Calculated properties

tetragonal Li<sub>2</sub>MgHfS<sub>4</sub> (I-4m2) / DFT (r2SCAN) / nearest-neighbour Hf–S distance 2.50 Å / nearest-neighbour Li–S distance 2.57 Å / nearest-neighbour Mg–S distance 2.58 Å
Hf6Al7 (R-3m) / DFT (r2SCAN) / nearest-neighbour spacing d(Al–Al) 2.61 Å / nearest-neighbour spacing d(Hf–Hf) 2.66 Å / nearest-neighbour Hf–Al distance 2.96 Å